First-principles data

At the r²SCAN+rVV10 level, a zero-bias junction of FE Hf0.5Zr0.5O2(001) (Pca2_1) with Ti-terminated TiN(111) on both sides (8 cation planes thick, ordered alloy, rock-salt TiN strained to fit the film, abrupt single-domain model, polarization counted from cubic fluorite, with 1/2 H added for each outermost cation at its top interface, polarized toward the top interface, at the interface that the polarization points toward) (remark: not checked against measurements) shows a greatest out-of-plane protrusion of the film's O atoms past its interfacial cation layer of 1.25 angstrom. According to r²SCAN+rVV10, a shorted capacitor of polar (Pca21) Hf0.5Zr0.5O2 (001) between RuAl(110) electrodes (8 cation planes thick, ordered alloy, CsCl-type RuAl strained to fit the film, abrupt single-domain model, polarization counted from cubic fluorite, with 1/2 F added for each outermost cation at its top interface, polarized away from the top interface, at the interface that the polarization points away from) (remark: not checked against measurements) has a greatest out-of-plane protrusion of the film's O atoms past its interfacial cation layer of 1.77 angstrom. At the r²SCAN+rVV10 level, a zero-bias junction of FE Hf0.5Zr0.5O2(001) (Pca2_1) with Ta-terminated TaN(111) on both sides (8 cation planes thick, ordered alloy, rock-salt TaN strained to fit the film, abrupt single-domain model, polarization counted from cubic fluorite, with 1/2 F added for each outermost cation at its top interface, polarized away from the top interface, at the interface that the polarization points away from) (remark: not checked against measurements; an electrode reconstructed; the film reconstructed here) shows a greatest out-of-plane protrusion of the film's O atoms past its interfacial cation layer of 1.72 angstrom.